Calculated properties

formula	case	theory	remark	lower limit of the common logarithm of the Cu(111)-to-SiOCH uptake-rate ratio at 150 °C	upper limit of log10(R_Cu(111)/R_SiOCH) for uptake at 150 °C
bare Cu(111) vs. methylated a-SiO₂ as a SiOCH model (2.8 nm⁻² Si-CH₃, 1.4 nm⁻² OH)	initial uptake of bis(ethylcyclopentadienyl)ruthenium after the inhibitor ethanethiol (100 Pa; a layer with a one-molecule gap in each cell wherever it stays), precursor pressure at the surface 10 Pa	transition-state theory on r2SCAN+rVV10 (no better than guessing on published processes)	this method missed its lab check on sticking probabilities; first steps on ideal surfaces, not a film's selectivity; one patch of a glass that a learned potential made; the limits are for a further step that takes 1 s or no time; the slab may have a lower form; this approach missed its lab check on selectivity	6.4	10.4